compound & symmetry & case & method & result \\
\hline
Lu2C3N6 & R32 & +1.5% biaxial strain in the (10-10) plane & PET-MAD-S 1.6 (machine-learned potential) & energy relative to the unstrained cell 3.260 meV/atom; mean in-plane stress, positive in tension 2.190 GPa \\
ordered Ba0.5Sr0.5HfO3 & R3, #146 & applied [0001]–[11-20] shear of +2.25% & PET-OMAD-S (machine-learned potential) & energy relative to the unstrained cell 1.177 meV/atom; shear stress 1.075 GPa \\
Bi$_{2}$STeCl$_{2}$ & P3m1 & +1% uniaxial strain along [0001] & r²SCAN+D3(BJ) & energy relative to the unstrained cell 0.168 meV/atom; uniaxial stress, positive in tension 0.175 GPa \\
Al$_{4}$GeO$_{8}$ & C2/m & +2% uniaxial strain along [100] & r2SCAN & energy relative to the unstrained cell 2.064 meV/atom; uniaxial stress, positive in tension 3.379 GPa \\
CdAlGaSe$_{3}$Te & P1 & +1.5% biaxial strain in the (100) plane & PBEsol & energy relative to the unstrained cell 2.482 meV/atom; mean in-plane stress, positive in tension 0.966 GPa \\
Ga4CO4 & I-4 & +1% uniaxial strain along [110] & PBEsol & energy relative to the unstrained cell 0.465 meV/atom; uniaxial stress, positive in tension 1.170 GPa \\
YHOSe & P2$_{1}$/m & -1.5% biaxial strain in the (001) plane & WC & energy relative to the unstrained cell 3.250 meV/atom; mean in-plane stress, positive in tension -2.069 GPa \\
Hg3Zn2Te5 & I-4m2 & +2.4% uniaxial strain along [001], other dimensions held & PBEsol & energy relative to the unstrained cell 3.269 meV/atom; uniaxial stress, positive in tension 1.360 GPa \\